Within DFT-PBE, orthorhombic Cs3TeI [#62] is found to have a calculated energy gap of 1.6 eV. CaTl2P2 [P63/mmc] was studied in DFT-r2SCAN, where its mass per unit volume equals 6.47 g/cm^3, its formation energy with respect to competing phases equals 115 meV per atom, its crystal binding energy relative to isolated atoms equals 3.06 eV atom⁻¹ and its Fermi-level density of states equals 0.04 per eV per atom. cubic TaPuBa2O6 [#225] was studied in DFT-r2SCAN, where its enthalpy of formation equals -3.3 eV atom⁻¹. Within r²SCAN+D4, monoclinic S8O [#8] is found to have an enthalpy of formation of -0.1 eV atom⁻¹. monoclinic LiAlC2N4 [#12] was studied in DFT-HSE06, where its calculated lowest direct bandgap equals 5.05 eV. tetragonal AlCu2BS4 [#121] was studied in r²SCAN, on the structure from HSE06, of the electrons alone, where its n (r²SCAN) equals 2.586 and its Δn (r2SCAN) equals 0.124. hexagonal InIr3Np2 [#194] (temperature: 1600) was studied in PET-OMat, where its mean αL (300–1600 K) from uMLIP molecular dynamics equals 13.1 ppm/°C and its α_max − α_min among the a, b and c axes (300 K to 1600 K, uMLIP-MD) equals 13.8 ppm/°C. Within DFT-r2SCAN, orthorhombic ZnMn3Ba2P4 [#21] is found to have an enthalpy of formation of -1.0 eV atom⁻¹. Within DFT-r2SCAN, monoclinic CePbBa2O6 [#14] is found to have an enthalpy of formation of -2.7 eV atom⁻¹. Within DFT-PBE, NaH4F5 [I41/a] is found to have an incompressibility of 17 GPa. monoclinic FeNiNaO4 [#6] was studied in DFT-r2SCAN (remark: the magnetic order is undecided), where its maximum local magnetic moment equals 3.81 μB, its volume magnetization μ0M equals 0.45 T, its magnitude of the spin polarisation of the Fermi-level density of states equals 100 % and its magnetic energy difference ΔE = E_other − EFM (lowest-energy other order) equals -1 meV per magnetic atom. Within DFT-r2SCAN, orthorhombic InNaK2P2 [#72] is found to have an enthalpy of formation of -0.6 eV atom⁻¹. trigonal Th3Si4Cl2 [#164] was studied in r²SCAN+rVV10, where its atomic volume equals 23 Å³/atom. hexagonal BeNaAs [#187] was studied in HSEsol, where its calculated lowest direct bandgap equals 1.91 eV, its mass per unit volume equals 3.15 g/cm^3 and its formation energy with respect to competing phases equals 24 meV per atom. In the lab, BeNaAs (Ni2In type, P63/mmc) shows a density of 3.16 g/cm³ (directly measured density). Within DFT-PBE, Sm2Pt2Cd [P4/mbm] (element: H) (remark: 4f levels left out) is found to have an average H binding energy at interstitial sites of 0.12 eV atom⁻¹, a ΔV/V0 on H insertion of 5.7 %, an inserted H per f.u. of 2, a decomposition energy after filling with hydrogen (negative if stable) of 36 meV per atom and a hydrogen-induced volume expansion per H atom of 3.3 Å3. Within the Bethe-Salpeter equation (on r²SCAN's bands), tetragonal Si3O4Br2Cl2 [#80] is found to have a BSE binding energy of the lowest singlet exciton of 2.270 eV, an E(first bright exciton) − E(S1) of 0.000 meV, an offset above S1 of the lowest singlet exciton that is not optically dark of 0.000 meV, a total oscillator strength of the lowest bright exciton of 0.20 per nm³, an oscillator strength of the first bright exciton along its strongest polarization direction of 0.3 per nm³ and an exciton singlet–triplet splitting of 586.2 meV. tetragonal Cd3K2Te4 [#132] was studied in r²SCAN+rVV10, where its mass per unit volume equals 4.97 g/cm^3, its formation energy with respect to competing phases equals 37 meV per atom and its crystal binding energy relative to isolated atoms equals 2.53 eV atom⁻¹. As measured, Cd3K2Te4 (orthorhombic) has a density of 4.93 g/cm³ (193 K, calculated from X-ray cell). Within r²SCAN+U, CdMnCrO4 [C2/c] is found to have a maximum local magnetic moment of 3.35 μB, a volume magnetization μ0M of 0.00 T and a magnetic energy difference ΔE = E_other − EFM (lowest-energy other order) of -19 meV per magnetic atom. Within DFT-r2SCAN, NpSc2Hf2Pt5 [Cmcm] is found to have an atomic volume of 19 Å³/atom. Within DFT-r2SCAN, Fe4Co2B3 [I4/mcm] is found to have an enthalpy of formation of -0.2 eV atom⁻¹. Within r²SCAN+U fit to orders, He2CoFeF6 [P2/m] is found to have a magnon bandwidth from energy mapping of 106 meV, a Curie–Weiss temperature ΘCW from exchange parameters fitted to magnetic orderings of -819 K, a spin-wave velocity (total-energy mapping) of 30.2 km/s and a Néel temperature in the mean-field approximation from a fit to the energies of magnetic configurations of 784 K. Within r²SCAN+U, tetragonal Sn2MnO6 [#113] is found to have a maximum local magnetic moment of 2.62 μB, a volume magnetization μ0M of 0.00 T and a magnetic energy difference ΔE = E_other − EFM (lowest-energy other order) of -14 meV per magnetic atom. K3PdO2 [C2/m] was studied in DFT-r2SCAN, where its enthalpy of formation equals -1.0 eV atom⁻¹. orthorhombic ReRbN2 [#64] was studied in DFT-r2SCAN, where its incompressibility equals 45 GPa.